DFT results

## reaction Rh(Me-amd)(CO)2* → Rh(CO)2* + Me-amd* on Rh(111) precovered with 10.2 H per nm², 1.57 nm² cell, Me-amd: N,N'-dimethylacetamidinate
RPBE//rev-vdW-DF2 results
remark: a ligand is bound by another atom than usual; the barrier may be far too high, as the path may not begin at the reactant's lowest pose; DFT didn't follow the whole path
activation barrier from the adsorbed reactant: 0.50 eV